Calculated properties

| crystal | system | theory | remark | Al 2p core-level shift relative to the perfect crystal [eV] |
|---|---|---|---|---|
| corundum (aluminium oxide) | O interstitial, charge 0, atom: Al with 7 O at 1.85 to 2.26 Å, 2.3 Å from the defect | HSE06 ΔSCF on r²SCAN geometries | such values missed their lab check, which had only other elements | 0.21 |